First-principles data

V5S8 (C2/m), Re substituting for S (site 1 of 3), 1 in 16 | r2SCAN+D3(BJ) (remark: doubtful: the run may have ended in a false, metastable or unconverged electronic or spin state) | calculated HOMO-LUMO gap 0.000 eV